Calculated properties

When Si₂GeO₆ [C222] (biaxially strained by +1.5% in the (100) plane) is calculated with DFT-PBEsol (remark: doubtful), the smallest first-neighbour distance of germanium is 1.754 Å and the longest Ge–X distance (X = first-shell neighbor) is 1.754 Å.